Calculated properties

transition-state theory on ωB97M-V//r²SCAN+rVV10 predicts that the reaction F* + BuSH → SBu* + HF (BuSH = butanethiol) on fluorine-functionalized amorphous HfO2 at a coverage of 6.7 F/nm² (10 Pa gas pressure, 1.19 nm² cell) (remark: r2SCAN+rVV10 missed its lab check on sticking probabilities; includes a rearrangement of the surface; one patch of a glass that a learned potential made; the slab has a lower form) has an Arrhenius activation energy of the reaction from the adsorbed state at 250 °C of 1.36 eV and a base-10 logarithm of the unimolecular rate constant from the adsorbed state in s⁻¹ at 250 °C of -0.4.
B2GP-PLYP-D3(BJ)//ωB97X-D3(BJ) gives electron-impact ion-pair formation from gas-phase TeO2Br2 giving rearranged TeO2Br⁺ and Br⁻ (remark: not checked against measurements) a minimum energy thermochemically required for the reaction at 0 K of 8.00 eV.
r²SCAN (VASP) gives In substituting for Si at an intrinsic stacking fault (ISF) on (111) in SiC [#216] (charge state -1, relative to its bulk site on the lower-energy side of the polar fault) (remark: not checked against measurements; uncertain by about 0.01 eV from the potential step across the fault) an E_site at d = 0.3 Å from the fault center (cation-face side, hexagonal layer) of 0.034 eV, a site energy at 2.2 Å from the fault center toward the anion face (hexagonal stacking) of -0.043 eV, a site energy at 2.8 Å from the fault center toward the cation face (cubic stacking) of 0.202 eV, a segregation energy E_seg (negative if favorable) in locally cubic stacking, 4.7 Å from the fault center on the anion-face side of -0.011 eV and a segregation energy E_seg (negative if favorable) in locally cubic stacking, 12.3 Å from the fault center on the anion-face side of -0.001 eV.
ωB97M-V/SMD//B3LYP-D4 with 12 explicit outer waters plus a DLPNO-CCSD(T) correction found without them predicts that the aqueous equilibrium [TeO(OH)5]⁻ + C2H2O4 ⇌ [TeO(C2O4)(OH)3]⁻ + 2 H2O (ligand, in any protonation state: oxalate) (remark: not checked against measurements, and ωB97M-V/SMD's mean absolute error on binding constants is 1.8 log units) has a base-10 logarithm of the equilibrium constant at 25 °C of 2.6.
HSE06 on r²SCAN geometries predicts that an O atom (neighbours Ga at 1.80 Å (which has 4 O), Ga at 1.84 Å (3 O), In at 2.21 Å (6 O); 2.9 Å from the defect) at an O vacancy (charge +1; the missing O was bonded to 1 In, 1 Ga and 2 Zn; nearest metals Ga at 1.9 Å, Zn at 2.2 Å, Zn at 2.2 Å, In at 2.9 Å and Ga at 3.2 Å) in a-In–Ga–Zn–O with cation ratio In:Ga:Zn = 4:2:3 (remark: a learned potential made the glass; this form is never the stable one in HSE06) has an atomic s spin population ρ_s in the PAW sphere of 0.004 electrons and a p-electron spin moment of the atom within its PAW sphere of 0.039 electrons.
GGA-PBEsol predicts that polar o-ZrO2 with 6.25% of the cations replaced by Sc and 1.56% of the O sites left vacant as compensation ((111) film, +2% biaxial strain, Zr30Sc2O63 SQS cell, single domain, axis 1 = long axis, axis 3 ∥ P (fluorite reference)) (remark: not checked against measurements) has a piezoelectric stress coefficient e33 of -1.29 C m⁻², a piezoelectric stress coefficient e31 of -2.16 C m⁻², a piezoelectric stress coefficient e32 of -1.94 C m⁻², a piezoelectric stress coefficient e15 of -0.32 C m⁻² and a piezoelectric stress coefficient e24 of 0.85 C m⁻².
r2SCAN meta-GGA predicts that an O atom (bonded to 3 In and 1 Zn; 2.57 Å from the defect) at interstitial H (charge +1; as a hydroxyl; nearest metals Zn at 2.5 Å, Zn at 2.5 Å, In at 2.7 Å, In at 2.9 Å and Zn at 3.1 Å) in amorphous In-Zn mixed oxide with a molar In-to-Zn ratio of 1:2 (remark: such values missed their lab check; a learned potential made the glass; includes a lasting rearrangement of the glass) has a NQCC C_Q for ¹⁷O of 0.87 MHz and a quadrupolar asymmetry parameter η_Q of 0.36.
CCSD(T)//ωB97X-D3(BJ) gives the gas-phase dissociative electron attachment e⁻ + SnMe2(OMe) → SnMe2⁻ + OCH3 (remark: not checked against measurements) a minimum energy thermochemically required for the reaction at 0 K of 1.53 eV.
r2SCAN meta-GGA predicts that an In atom (bonded to 5 O at 2.05 to 2.28 Å) in amorphous In-Ga-Zn oxide (In:Ga:Zn = 5:1:3) (defect-free, quenched sample 3) (remark: such values missed their lab check, which had only other elements; a learned potential made the glass) has a ¹¹⁵In quadrupole coupling C_Q (eQV_zz/h) of -84 MHz and a quadrupolar asymmetry parameter η_Q of 0.50.
HISS predicts that a Si vacancy near the interface of Si4O5N2 on Si(001) (8.9 Å into the Si from interface 2, at a site bonded to 4 Si, Fermi level at the VBM of Si, against Si) (remark: one site in one model; not checked against measurements) has a formation energy, charge state +2 of 4.27 eV.
harmonic transition-state theory on rev-vdW-DF2 predicts that cyclo[C(CH2CH3)CH2CH2CH2CH2CH]* → cyclo[C(CH2CH3)CH2CH2CH2CHCH]* + H* on Ru(10-11) (remark: this method missed its lab check on barriers) has a log10 k_fwd (s⁻¹) at 200 °C of 12.5, a log10 k_fwd (s⁻¹) at 300 °C of 12.6, a log10 k_fwd (s⁻¹) at 400 °C of 12.6, a 300 °C reverse rate constant per site at unit coverages, log10(k/s⁻¹) of 5.5 and a log10 of the reactive sticking coefficient at 300 °C of 0.0.
r2SCAN meta-GGA predicts that H at an interstitial site neighboring Sn on the Si site in alpha-quartz SiO2 (charge -1, atom: Sn with 3 O at 2.04 to 2.08 Å, part of the defect) has a Sn Bader charge q (ground state) of 1.42 e.
r²SCAN on HSE06 geometries predicts that Al on the In site in bixbyite In2O3 [#206] (charge +1, spin 1/2, on the In site with 6 O at a mean 2.19 Å, about C2 symmetry, nucleus: In with 5 O at 2.11 to 2.19 Å, 2.53 Å from the atom with the most spin, mean of 2 alike) has a ¹¹⁵In nuclear quadrupole coupling constant of -128 MHz and a Voronoi spin population of the atom of 0.001 electrons.
r²SCAN-D4//ωB97X-D3(BJ) gives gaseous Fe(CO)4(PH3) (name: tetracarbonyl(phosphine)iron) (remark: not checked against measurements; the double hybrid and the other functionals disagree) a vertical ionization energy of 8.17 eV, an adiabatic IP of 7.49 eV and an adiabatic electron affinity (anion is a weakly bound complex of fragments) of 1.21 eV.
binary-encounter-Bethe (BEB) theory on Hartree-Fock orbitals with an ωB97M-V threshold gives gaseous CuCp(CNMe) (name: (cyclopentadienyl)(methyl isocyanide)copper) (remark: not checked against measurements; Hartree-Fock's electronic state may differ from DFT's) an electron-impact TICS at 50 eV of 17.9 Å², an electron-impact TICS at 70 eV of 19.3 Å², an electron-impact TICS at 100 eV of 19.4 Å², an electron-impact TICS at 200 eV of 16.3 Å², an electron-impact TICS at 500 eV of 10.2 Å² and an electron-impact TICS at 1000 eV of 6.41 Å².
LDA on r²SCAN geometries predicts that the CTB on (111) in AlTi [#123] (ε_zz = +3% (z ∥ plane normal), enthalpy at the corresponding fixed σ_zz) (remark: not checked against measurements) has a fault energy per unit area of 78.8 mJ/m².